Calculated properties

Calculations on a free-standing (111) slab of polar orthorhombic (Pca21) Hf0.5Zr0.5O2 with 5 cation layers (polar axis c, Hf and Zr in alternate planes, at -3% biaxial strain, with 1 × (OH⁻ added on the positive face and H⁺ added on the negative face) per 43 Å² cell) with r²SCAN+rVV10 (remark: not checked against measurements) yield a ⟨M–O⟩ bond length of 2-coordinated O at the negative polar (P⁻) termination of 1.98 angstrom, an average partial charge (Bader) of O with cation coordination number 2 at the negative polar surface of -1.26 e, a ⟨M–O⟩ bond length of 3-coordinated O at the negative polar (P⁻) termination of 2.12 angstrom, an average partial charge (Bader) of O with cation coordination number 3 at the negative polar surface of -1.33 e, a ⟨M–O⟩ bond length of 4-coordinated O at the negative polar (P⁻) termination of 2.16 angstrom and an average partial charge (Bader) of O with cation coordination number 4 at the negative polar surface of -1.33 e.

With r²SCAN+rVV10, we obtain for an isolated slab with 5 metal-atom layers built from bulk non-polar Pbcn HfO2 in the (111) orientation (orientation referred to a 4.9 Å × 5.7 Å × 5.2 Å cell, in-plane strain εxx = εyy = +1.5%, uncovered faces) (remark: not checked against measurements) a mean cation–O bond length for 2-coordinate O at the surface of 1.97 angstrom, a mean QTAIM charge of surface O with 2 nearest-neighbour cations of -1.26 e, a mean cation–O bond length for 3-coordinate O at the surface of 2.14 angstrom and a mean QTAIM charge of surface O with 3 nearest-neighbour cations of -1.35 e.